| compound | space group | case | functional | hole effective mass m_h* harmonically averaged over directions [m_e] | strain energy per atom [meV per atom] | average in-plane stress (tensile positive) [GPa] |
|---|---|---|---|---|---|---|
| ordered Sn0.25Si0.75O2 | No. 12 | (010)-plane biaxial strain: -2% | DFT (PBE) | 1.321 | 10.30 | -9.085 |